crystal  system  theory  remark  result
low-density a-InGaZnO4 (ρ = 4.75 g/cm³)  O atom (bonded to 2 Ga and 1 Zn; 2.91 Å from the defect) at an O vacancy (charge 0; the missing O was bonded to 2 In and 1 Ga; nearest metals Ga at 1.4 Å, In at 1.7 Å, In at 2.3 Å, Ga at 3.3 Å and Zn at 3.8 Å)  r2SCAN meta-GGA  such values missed their lab check; a learned potential made the glass  ¹⁷O QCC (C_Q) -4.53 MHz; quadrupole asymmetry parameter η 0.88
amorphous InGaZnO_x (In/Ga/Zn molar ratio 1/3/2)  O atom (bonded to 2 Ga and 1 Zn at 1.86 to 1.98 Å) (the higher in coupling of 2 such), quenched, defect-free, sample ID 4  HSE06 on r²SCAN geometries  such values missed their lab check; a learned potential made the glass  ¹⁷O QCC (C_Q) 6.50 MHz
amorphous In-Ga-Zn oxide (In:Ga:Zn = 5:1:3)  O atom (bonded to 2 In and 1 Ga; 3.68 Å from the defect) at an O vacancy (charge 0; the missing O was bonded to 2 In, 1 Ga and 1 Zn; nearest metals Ga at 1.7 Å, Zn at 1.7 Å, In at 2.5 Å, In at 3.0 Å and Ga at 3.5 Å)  LAK on r²SCAN geometries  such values missed their lab check; a learned potential made the glass  ¹⁷O QCC (C_Q) 4.40 MHz
amorphous Ga-Zn oxide (Ga:Zn = 2:1)  O atom (bonded to 2 Ga and 2 Zn; to 2 Ga and 1 Zn without the defect; 2.89 Å from the defect) at an O vacancy (charge +2; the missing O was bonded to 2 Ga and 2 Zn; nearest metals Ga at 1.8 Å, Zn at 2.3 Å, Zn at 2.6 Å, Ga at 2.6 Å and Zn at 3.0 Å)  LAK on r²SCAN geometries  such values missed their lab check; a learned potential made the glass; includes a lasting rearrangement of the glass  ¹⁷O QCC (C_Q) 3.41 MHz